Relaxed structures from a DFT study of these cases:
- an N dangling bond (backed by two Si) with added H near the interface of Si3N4 on Si(001)
- an N dangling bond (backed by two Si) near the interface of Si3N4 on Si(001)

They can include metastable forms and reference structures, such as a clean host or a free molecule. Learned potentials proposed many of the starting structures, and made any amorphous part.

A periodic cell (H17N72Si163, charge +1), relaxed in HSE06:
252
Lattice="11.5491 0 0 0 11.5491 0 0.5542 0.4135 28.1478" pbc="T T T"
N 6.861 3.517 0.025
N 11.416 4.996 0.123
Si 6.606 8.88 0.118
N 6.484 10.551 0.061
H 0.103 5.963 0.298
N 4.098 0.019 0.457
N 4.04 3.92 0.463
Si 9.644 0.451 0.791
Si 9.924 4.532 0.984
Si 9.735 8.46 0.985
Si 2.483 3.446 1.137
Si 5.638 3.772 1.209
Si 2.494 11.462 1.202
Si 2.801 7.694 1.345
Si 5.589 11.347 1.357
Si 5.202 7.776 1.576
Si 9.935 2.347 2.214
Si 2.124 5.629 2.353
Si 9.772 6.368 2.376
Si 5.951 1.864 2.538
Si 5.887 5.76 2.53
Si 9.612 10.2 2.487
Si 2.135 9.608 2.579
Si 2.268 1.767 2.672
Si 5.702 9.653 2.922
Si 8 2.125 3.707
Si 0.182 6.03 3.707
Si 0.192 2.112 3.765
Si 7.876 6.03 3.779
Si 0.079 9.861 3.777
Si 3.96 5.747 3.897
Si 4.13 1.902 4.046
Si 7.81 9.833 3.956
Si 3.822 9.719 4.213
Si 7.912 4.048 5.108
Si 0.176 4.074 5.1
Si 0.156 7.903 5.147
Si 0.157 0.206 5.195
Si 7.88 0.253 5.229
Si 7.842 7.869 5.244
Si 4.038 3.899 5.302
Si 3.941 7.684 5.316
Si 3.997 0.102 5.493
Si 9.818 4.03 6.507
Si 9.8 0.165 6.602
Si 2.053 4.01 6.562
Si 6.011 4.014 6.562
Si 2.014 7.834 6.615
Si 5.921 7.828 6.602
Si 9.799 7.844 6.557
Si 2.005 0.188 6.69
Si 6.003 0.173 6.689
Si 9.806 2.135 7.922
Si 9.803 5.927 7.93
Si 2.034 2.139 7.992
Si 5.973 2.134 7.987
Si 2.048 5.916 7.957
Si 5.961 5.918 7.959
Si 5.967 9.745 7.98
Si 2.062 9.756 7.978
Si 9.8 9.756 7.954
Si 4.004 2.147 9.302
Si 7.905 2.141 9.325
Si 4.003 5.948 9.286
Si 7.882 5.938 9.313
Si 11.704 5.922 9.334
Si 7.881 9.733 9.346
Si 4.015 9.767 9.31
Si 11.681 2.141 9.354
Si 11.712 9.738 9.355
Si 4.016 0.178 10.603
Si 7.891 0.176 10.615
Si 11.715 0.168 10.632
Si 3.999 4.066 10.685
Si 7.88 4.06 10.722
Si 11.714 4.056 10.745
Si 4.013 7.839 10.701
Si 7.871 7.812 10.743
Si 11.724 7.809 10.746
Si 5.948 0.218 11.934
Si 2.103 0.202 11.964
Si 9.802 11.671 11.979
Si 2.111 4.08 12.1
Si 5.914 4.085 12.051
Si 9.799 4.074 12.098
Si 2.117 7.829 12.122
Si 5.917 7.827 12.104
Si 9.797 7.784 12.112
Si 5.885 2.127 13.321
Si 9.817 2.063 13.276
Si 2.074 9.852 13.336
Si 5.978 9.865 13.291
Si 2.149 2.104 13.356
Si 9.802 9.757 13.366
Si 2.143 5.933 13.604
Si 5.886 5.917 13.568
Si 9.808 5.924 13.6
Si 7.862 2.027 14.531
Si 11.74 2.034 14.608
Si 4.044 10.019 14.584
Si 7.869 9.742 14.689
Si 11.716 9.78 14.728
Si 4.027 2.198 14.797
Si 7.819 5.857 14.928
Si 11.77 5.935 14.994
Si 4.028 5.934 15.119
Si 7.864 11.729 15.927
Si 4.12 8.226 16
Si 11.659 11.733 16.029
Si 4.019 0.286 16.131
Si 7.879 3.75 16.077
Si 11.735 3.807 16.111
Si 7.785 7.877 16.165
Si 11.861 7.983 16.265
Si 4.003 3.825 16.568
H 9.647 9.808 17.149
Si 9.702 0.685 17.284
Si 9.81 3.162 17.285
Si 9.766 8.314 17.317
Si 2.005 0.261 17.414
Si 2.364 8.699 17.435
Si 6.04 11.719 17.381
Si 5.918 8.552 17.477
Si 6.178 3.24 17.637
Si 1.831 3.355 17.754
N 6.095 10.156 18.179
N 2.125 10.272 18.288
N 6.285 1.577 18.444
N 1.646 1.678 18.482
N 2.777 7.5 18.633
H 6.373 6.687 18.804
N 5.67 7.42 18.774
N 9.819 4.02 18.868
N 6.657 4.359 18.939
H 6.845 10.12 18.878
N 1.362 4.585 18.972
H 11.62 7.279 19.013
Si 9.967 11.153 19.394
N 4.032 5.158 19.466
Si 4.198 6.888 19.455
N 11.175 9.891 19.474
Si 9.87 8.716 19.621
Si 8.239 4.092 19.657
Si 11.347 4.278 19.749
Si 1.394 7.417 19.663
Si 1.28 10.185 19.826
Si 0.798 1.399 20.034
N 8.791 10.076 20.119
N 10.694 0.882 20.21
Si 6.425 1.726 20.19
Si 5.382 4.333 20.186
Si 2.487 4.965 20.299
H 10.066 1.663 20.362
N 7.832 2.648 20.601
N 0.508 2.949 20.642
N 5.112 2.732 20.687
N 1.7 8.815 20.67
N 1.611 11.586 20.812
N 1.797 6.407 20.927
H 3.946 10.212 20.939
N 9.344 7.775 21.004
H 6.18 8.68 20.987
N 8.409 5.07 21.077
N 4.215 7.212 21.236
N 10.97 5.09 21.262
N 6 0.591 21.479
H 6.548 5.796 21.605
Si 2.672 7.81 21.641
Si 8.386 9.222 21.586
N 5.811 5.108 21.672
Si 9.614 6.158 21.677
N 6.65 9.242 21.695
N 3.121 4.398 21.821
N 3.995 10.436 21.934
Si 11.25 3.504 22.022
Si 8.31 3.609 21.977
Si 4.883 1.815 22.126
Si 4.321 5.717 22.226
Si 5.724 10.594 22.22
Si 2.639 11.522 22.242
N 3.178 1.61 22.359
N 9.79 2.785 22.36
H 11.659 8.764 22.452
Si 2.51 3.141 22.824
H 10.981 11.624 22.786
N 11.407 8.026 23.096
N 0.828 3.089 23.199
N 8.989 9.536 23.225
N 2.594 8.185 23.265
N 9.329 6.432 23.416
N 8.009 3.82 23.691
N 5.429 2.011 23.803
Si 9.879 8.093 23.813
N 2.016 10.922 23.802
N 10.84 11.579 23.793
N 8.221 0.965 23.873
Si 9.122 2.432 23.885
N 4.241 5.927 23.926
N 6.136 10.784 23.94
Si 1.211 7.503 23.985
N 1.419 5.855 24.106
Si 9.21 11.082 24.163
Si 6.586 0.876 24.402
N 3.062 3.526 24.385
Si 2.613 9.413 24.447
H 0.618 5.346 24.458
Si 8.421 5.329 24.466
Si 11.995 2.804 24.82
Si 2.854 5.21 24.756
Si 0.719 11.601 24.768
N 7.053 6.265 24.881
N 10.292 2.556 25.047
Si 4.444 2.774 25.05
Si 5.5 5.611 25.012
Si 5.831 9.72 25.228
N 4.159 9.437 25.263
N 1.417 8.499 25.392
N 1.24 1.52 25.538
N 10.114 8.395 25.552
N 5.222 4.104 25.795
N 8.767 10.811 25.833
N 11.951 4.133 25.891
N 9.12 4.894 26.013
N 11.809 10.755 26.132
N 6.491 0.87 26.151
N 3.866 1.638 26.236
Si 10.319 3.743 26.244
N 7.021 8.785 26.232
Si 11.64 9.073 26.274
Si 8.842 9.209 26.349
Si 6.789 7.019 26.434
N 4.605 10.304 26.415
N 2.826 5.346 26.498
N 5.211 6.492 26.565
Si 4.939 0.537 26.905
Si 2.257 1.713 26.928
Si 7.95 11.881 27.016
Si 4.444 5.044 27.072
Si 1.426 4.581 27.156
H 4.473 9.748 27.26
H 10.266 3.217 27.612
Si 8.588 5.064 27.681
N 7.803 6.573 27.697
Si 11.931 11.104 27.813
N 8.94 1.29 27.904
N 2.078 3.177 27.91
H 8.432 7.29 28.039
N 11.59 9.285 28.028
N 1.973 11.883 27.976
H 7.753 2.962 28.114
H 3.002 8.298 28.056
N 8.863 8.98 28.057

A periodic cell (H17N72Si163, charge -1), relaxed in HSE06:
252
Lattice="11.5491 0 0 0 11.5491 0 0.5542 0.4135 28.1478" pbc="T T T"
N 6.879 3.529 0.044
N 11.422 4.996 0.111
N 6.594 10.654 0.148
H 0.088 5.978 0.228
N 4.049 3.94 0.465
N 4.181 0.28 0.597
Si 9.739 0.449 0.792
Si 9.929 4.55 0.974
Si 9.718 8.477 0.955
Si 2.498 3.454 1.135
Si 5.648 3.806 1.21
Si 2.573 11.527 1.232
Si 2.831 7.723 1.34
Si 5.666 11.424 1.418
Si 5.223 7.848 1.539
Si 9.975 2.364 2.213
Si 2.136 5.658 2.34
Si 9.782 6.392 2.366
Si 5.893 5.819 2.499
Si 9.647 10.205 2.482
Si 6.003 1.927 2.582
Si 2.187 9.643 2.578
Si 2.274 1.807 2.705
Si 5.724 9.682 2.93
Si 8.047 2.165 3.726
Si 0.194 6.056 3.695
Si 0.207 2.153 3.788
Si 7.884 6.053 3.763
Si 0.116 9.887 3.763
Si 3.976 5.776 3.881
Si 7.836 9.851 3.949
Si 4.154 1.935 4.056
Si 3.853 9.74 4.226
Si 0.187 4.114 5.109
Si 7.938 4.085 5.114
Si 0.178 7.928 5.136
Si 0.172 0.226 5.192
Si 7.901 0.272 5.224
Si 7.861 7.888 5.236
Si 4.053 3.933 5.299
Si 3.957 7.701 5.314
Si 4.011 0.128 5.497
Si 9.834 4.064 6.517
Si 9.818 7.862 6.548
Si 9.816 0.182 6.6
Si 2.068 4.036 6.561
Si 6.027 4.034 6.558
Si 2.029 7.849 6.611
Si 5.938 7.84 6.596
Si 2.017 0.207 6.689
Si 6.02 0.189 6.685
Si 9.815 2.154 7.915
Si 9.817 5.954 7.936
Si 9.81 9.77 7.949
Si 2.041 2.159 7.985
Si 5.981 2.151 7.979
Si 2.057 5.936 7.959
Si 5.972 5.934 7.957
Si 2.071 9.77 7.973
Si 5.976 9.757 7.972
Si 4.011 2.158 9.293
Si 7.912 2.154 9.315
Si 11.688 2.155 9.348
Si 11.714 5.936 9.338
Si 4.012 5.959 9.284
Si 7.89 5.951 9.311
Si 7.887 9.74 9.338
Si 4.022 9.776 9.305
Si 11.719 9.747 9.351
Si 4.017 0.188 10.593
Si 7.891 0.186 10.6
Si 11.715 0.178 10.624
Si 3.999 4.073 10.68
Si 7.881 4.069 10.714
Si 11.716 4.064 10.743
Si 4.016 7.848 10.699
Si 7.872 7.82 10.74
Si 11.727 7.82 10.749
Si 5.95 0.225 11.92
Si 2.103 0.207 11.954
Si 5.915 4.087 12.043
Si 9.797 11.674 11.964
Si 2.111 4.081 12.097
Si 9.796 4.074 12.092
Si 2.12 7.831 12.123
Si 5.918 7.828 12.102
Si 9.795 7.784 12.11
Si 5.88 2.127 13.312
Si 9.803 2.06 13.266
Si 2.071 9.859 13.328
Si 5.976 9.873 13.276
Si 2.144 2.103 13.353
Si 9.792 9.762 13.353
Si 2.139 5.93 13.603
Si 5.88 5.912 13.562
Si 9.799 5.918 13.596
Si 7.851 2.021 14.53
Si 11.723 2.026 14.591
Si 4.045 10.023 14.569
Si 7.86 9.741 14.679
Si 11.703 9.781 14.71
Si 4.024 2.192 14.791
Si 7.809 5.843 14.925
Si 11.759 5.925 14.989
Si 4.024 5.918 15.117
Si 7.848 11.723 15.926
Si 4.114 8.219 15.965
Si 11.638 11.728 16.016
Si 4.014 0.279 16.127
Si 7.862 3.735 16.085
Si 11.715 3.789 16.098
Si 7.772 7.87 16.146
Si 11.833 7.983 16.243
Si 3.994 3.797 16.579
H 9.611 9.807 17.113
Si 9.684 0.677 17.284
Si 9.795 3.149 17.288
Si 9.74 8.319 17.31
Si 2.353 8.678 17.389
Si 6.029 11.698 17.395
Si 1.987 11.786 17.395
Si 5.899 8.524 17.458
Si 6.171 3.203 17.659
Si 1.804 3.299 17.735
N 6.073 10.124 18.168
N 2.103 10.243 18.241
N 6.279 1.543 18.464
N 1.625 1.635 18.472
N 2.764 7.416 18.519
N 5.635 7.355 18.707
H 6.37 6.662 18.796
N 9.805 3.988 18.871
N 6.649 4.324 18.947
N 1.334 4.51 18.936
H 11.586 7.175 18.865
H 6.778 10.083 18.912
N 4.014 5.079 19.418
Si 4.166 6.816 19.396
N 11.134 9.882 19.423
Si 9.934 11.146 19.4
Si 1.355 7.319 19.518
Si 9.822 8.714 19.623
Si 8.226 4.059 19.677
Si 11.331 4.236 19.762
Si 1.248 10.144 19.782
Si 0.792 1.356 20.049
N 8.761 10.075 20.126
N 10.679 0.865 20.208
Si 6.418 1.685 20.233
Si 5.364 4.294 20.195
Si 2.472 4.882 20.261
H 10.062 1.638 20.429
N 1.635 8.717 20.514
N 7.828 2.62 20.618
N 5.108 2.699 20.709
N 0.507 2.915 20.655
N 1.743 6.322 20.795
N 1.603 11.526 20.793
H 4.039 10.323 20.85
N 9.292 7.757 20.982
N 8.399 5.045 21.085
H 6.096 8.603 21.15
N 4.15 7.164 21.155
N 10.951 5.053 21.269
N 5.999 0.561 21.515
Si 2.575 7.719 21.515
H 6.518 5.793 21.591
Si 8.35 9.216 21.607
N 5.775 5.112 21.653
Si 9.601 6.15 21.693
N 6.631 9.236 21.738
N 3.093 4.364 21.802
N 4 10.404 21.865
Si 11.255 3.475 22.046
Si 8.31 3.587 21.998
Si 4.889 1.785 22.169
Si 4.278 5.71 22.212
Si 2.655 11.452 22.243
Si 5.699 10.569 22.32
N 3.174 1.564 22.361
N 9.789 2.763 22.374
H 11.589 8.736 22.497
Si 2.511 3.096 22.835
H 11.029 11.547 22.816
N 11.289 7.931 23.032
N 2.38 8.067 23.084
N 0.826 3.027 23.213
N 8.978 9.541 23.229
N 9.268 6.415 23.418
N 8.01 3.804 23.704
N 5.452 2.041 23.819
Si 9.813 8.079 23.831
N 2.089 10.803 23.78
N 10.895 11.524 23.824
N 8.232 0.941 23.868
Si 9.117 2.406 23.903
N 4.197 5.91 23.9
Si 1.1 7.415 23.923
N 6.052 10.839 24.018
N 1.353 5.768 24.089
Si 9.235 11.077 24.189
Si 2.752 9.182 24.32
N 3.069 3.505 24.383
Si 6.596 0.883 24.457
H 0.596 5.263 24.534
Si 8.375 5.325 24.484
Si 2.824 5.19 24.739
N 4.289 8.831 24.732
Si 12.003 2.727 24.841
Si 0.826 11.51 24.758
N 7.034 6.298 24.902
Si 5.457 5.7 25.014
N 10.291 2.516 25.067
Si 4.477 2.806 25.067
N 1.392 8.401 25.311
Si 5.472 9.776 25.275
N 1.308 1.464 25.532
N 10.095 8.396 25.55
N 5.228 4.167 25.776
N 11.959 4.065 25.909
N 8.823 10.834 25.866
N 9.12 4.887 26.01
N 11.914 10.698 26.142
N 6.612 1.038 26.202
Si 10.315 3.725 26.245
Si 11.674 9.021 26.242
N 3.952 1.721 26.311
N 7.007 8.838 26.306
Si 8.82 9.218 26.357
N 2.815 5.325 26.487
Si 6.765 7.084 26.452
N 5.19 6.527 26.592
N 4.871 10.573 26.647
Si 2.332 1.7 26.928
H 4.015 10.127 26.944
Si 5.084 0.654 27.02
Si 8.027 11.941 27.037
Si 4.446 5.065 27.064
Si 1.432 4.554 27.16
H 10.25 3.261 27.632
Si 8.587 5.087 27.675
N 7.785 6.578 27.703
Si 12.021 11.058 27.813
N 9.068 1.328 27.902
N 2.08 3.164 27.939
N 11.608 9.243 28.02
N 2.062 11.872 27.995
H 7.773 2.977 28.136
H 8.379 7.316 28.073
H 2.994 8.317 28.064
N 8.845 8.999 28.07
Si 7.103 9.377 28.143

A periodic cell (H17N72Si163, charge -1), relaxed in HSE06:
252
Lattice="11.5491 0 0 0 11.5491 0 0.5542 0.4135 28.1478" pbc="T T T"
H 7.233 2.578 0.003
N 6.886 3.544 0.049
Si 6.501 8.974 0.032
N 11.439 4.995 0.095
N 6.536 10.668 0.14
N 4.05 3.929 0.463
N 4.144 0.251 0.59
Si 9.739 0.461 0.767
Si 9.951 4.553 0.964
Si 9.649 8.505 1.028
Si 2.491 3.451 1.13
Si 5.648 3.811 1.21
Si 2.541 11.509 1.238
Si 2.789 7.718 1.336
Si 5.627 11.432 1.425
Si 5.177 7.848 1.554
Si 9.983 2.365 2.204
Si 2.111 5.651 2.33
Si 9.761 6.388 2.371
Si 5.873 5.821 2.505
Si 9.621 10.246 2.519
Si 5.991 1.931 2.583
Si 2.157 9.632 2.588
Si 2.267 1.803 2.703
Si 5.7 9.689 2.938
Si 8.043 2.163 3.719
Si 0.176 6.053 3.695
Si 0.203 2.152 3.791
Si 7.867 6.049 3.767
Si 0.093 9.886 3.778
Si 3.95 5.773 3.879
Si 7.808 9.868 3.968
Si 4.142 1.936 4.058
Si 3.828 9.739 4.232
Si 0.174 4.113 5.112
Si 7.921 4.08 5.114
Si 0.164 7.923 5.141
Si 0.161 0.228 5.199
Si 7.881 0.284 5.238
Si 7.847 7.889 5.235
Si 4.037 3.934 5.301
Si 3.942 7.697 5.315
Si 3.996 0.129 5.5
Si 9.819 4.06 6.517
Si 9.803 7.859 6.55
Si 9.802 0.183 6.604
Si 2.054 4.034 6.565
Si 6.012 4.031 6.559
Si 2.016 7.847 6.614
Si 5.924 7.839 6.595
Si 2.005 0.209 6.696
Si 6.002 0.194 6.694
Si 9.803 2.153 7.92
Si 9.804 5.95 7.936
Si 9.799 9.768 7.95
Si 2.029 2.159 7.992
Si 5.965 2.153 7.987
Si 2.046 5.934 7.962
Si 5.961 5.932 7.956
Si 2.06 9.768 7.975
Si 5.964 9.755 7.972
Si 3.997 2.158 9.301
Si 7.9 2.151 9.318
Si 7.878 5.947 9.311
Si 11.702 5.933 9.338
Si 4.002 5.957 9.285
Si 7.876 9.737 9.338
Si 4.012 9.773 9.305
Si 11.675 2.152 9.355
Si 11.708 9.744 9.352
Si 4.009 0.184 10.595
Si 7.881 0.181 10.6
Si 11.706 0.173 10.628
Si 3.99 4.074 10.684
Si 7.872 4.066 10.716
Si 11.706 4.063 10.745
Si 4.007 7.845 10.699
Si 7.862 7.817 10.738
Si 11.717 7.817 10.748
Si 5.942 0.218 11.922
Si 2.096 0.2 11.957
Si 5.907 4.084 12.044
Si 9.785 11.667 11.965
Si 2.103 4.08 12.098
Si 9.787 4.072 12.093
Si 2.111 7.828 12.121
Si 5.91 7.824 12.101
Si 9.784 7.781 12.108
Si 5.875 2.122 13.31
Si 9.798 2.055 13.261
Si 2.066 9.851 13.331
Si 5.971 9.865 13.278
Si 2.139 2.099 13.351
Si 9.778 9.754 13.356
Si 2.132 5.929 13.603
Si 5.875 5.909 13.562
Si 9.79 5.918 13.595
Si 7.848 2.02 14.525
Si 11.719 2.015 14.587
Si 4.042 10.01 14.572
Si 7.849 9.731 14.69
Si 11.694 9.773 14.706
Si 4.02 2.187 14.788
Si 7.802 5.843 14.928
Si 11.751 5.922 14.984
Si 4.02 5.915 15.115
Si 7.846 11.723 15.921
Si 4.116 8.209 15.977
Si 11.636 11.717 16.014
Si 4.012 0.271 16.12
Si 7.863 3.734 16.079
Si 11.71 3.783 16.086
Si 7.758 7.861 16.166
Si 11.823 7.977 16.239
Si 3.995 3.8 16.569
H 9.599 9.8 17.124
Si 9.682 0.674 17.279
Si 9.796 3.146 17.283
Si 9.734 8.312 17.314
Si 2.344 8.669 17.384
Si 6.027 11.708 17.385
Si 1.991 11.769 17.387
Si 5.889 8.531 17.486
Si 6.171 3.216 17.65
Si 1.806 3.298 17.71
N 6.089 10.14 18.167
N 2.114 10.229 18.245
N 1.633 1.631 18.448
N 6.271 1.554 18.454
N 2.749 7.423 18.532
H 11.573 7.19 18.842
N 5.62 7.419 18.793
N 9.809 3.985 18.867
N 6.659 4.333 18.94
N 1.338 4.5 18.916
H 6.359 6.73 18.896
H 6.829 10.106 18.877
N 4.015 5.11 19.415
Si 4.137 6.849 19.439
N 11.152 9.878 19.402
Si 9.949 11.139 19.388
Si 1.336 7.317 19.51
Si 9.849 8.705 19.627
Si 8.233 4.058 19.675
Si 11.336 4.232 19.756
Si 1.258 10.119 19.78
Si 0.801 1.362 20.011
N 8.791 10.065 20.134
N 10.702 0.854 20.196
Si 6.419 1.699 20.213
Si 5.375 4.33 20.185
Si 2.472 4.87 20.244
H 10.086 1.617 20.452
N 7.84 2.609 20.613
N 0.524 2.91 20.64
N 1.609 8.694 20.55
N 5.143 2.733 20.715
N 1.663 6.274 20.775
N 1.635 11.53 20.754
H 6.229 8.808 20.934
N 9.356 7.76 21.007
N 8.406 5.041 21.084
N 4.039 7.181 21.199
N 10.948 5.03 21.271
H 3.929 9.735 21.3
N 5.943 0.549 21.48
N 5.778 5.176 21.619
H 6.536 5.84 21.589
Si 2.418 7.611 21.594
Si 8.419 9.222 21.638
Si 9.613 6.139 21.703
N 6.684 9.258 21.725
N 3.116 4.37 21.779
Si 11.27 3.456 22.04
Si 8.335 3.579 21.995
N 3.995 10.31 22.14
Si 4.914 1.82 22.166
Si 4.282 5.727 22.218
Si 2.62 11.556 22.202
N 3.205 1.603 22.305
N 9.806 2.74 22.364
Si 5.815 10.598 22.357
H 11.668 8.814 22.688
Si 2.526 3.122 22.821
H 11.044 11.533 22.857
N 0.848 2.994 23.197
N 11.387 8.024 23.246
N 2.373 8.123 23.155
N 9.003 9.544 23.256
N 9.307 6.425 23.418
N 8.043 3.814 23.699
Si 3.282 9.433 23.677
N 2.14 10.857 23.716
N 5.467 2.033 23.817
N 8.267 0.957 23.885
Si 9.148 2.418 23.909
N 1.475 5.775 23.942
N 4.241 5.89 23.902
Si 9.848 8.085 23.906
N 10.925 11.495 23.866
N 6.167 10.858 24.029
Si 1.182 7.452 24.19
Si 9.257 11.076 24.229
H 0.68 5.259 24.295
N 3.094 3.485 24.366
Si 6.636 0.913 24.478
Si 8.414 5.339 24.488
N 4.488 8.814 24.567
Si 2.855 5.176 24.725
Si 12.031 2.695 24.835
Si 0.864 11.427 24.786
N 7.066 6.301 24.905
Si 5.496 5.681 25.015
N 10.319 2.522 25.067
Si 4.488 2.794 25.078
Si 5.591 9.762 25.281
N 1.294 1.408 25.552
N 9.984 8.384 25.62
N 5.265 4.146 25.774
N 1.183 7.815 25.79
N 12.01 4.068 25.857
N 8.818 10.864 25.906
N 9.149 4.889 26.011
N 12.019 10.525 26.13
N 6.594 1.05 26.214
Si 10.369 3.75 26.23
N 3.939 1.716 26.316
N 6.982 8.858 26.326
Si 11.631 8.853 26.366
Si 8.784 9.25 26.41
N 2.854 5.278 26.469
Si 6.781 7.085 26.453
N 5.212 6.511 26.586
N 4.824 10.562 26.568
H 3.928 10.133 26.761
Si 2.317 1.687 26.946
Si 5.058 0.626 27.014
Si 8.003 0.417 27.064
Si 1.449 4.558 27.135
Si 4.468 5.045 27.058
H 10.321 3.269 27.615
Si 8.604 5.093 27.675
N 7.805 6.589 27.702
Si 12.002 11.014 27.784
N 9.024 1.36 27.94
N 2.064 3.161 27.943
N 2.032 11.861 28.007
H 12.065 6.413 28.117
H 8.384 7.331 28.084
H 2.953 8.312 28.06
N 8.786 9.027 28.128
N 11.521 9.271 28.104
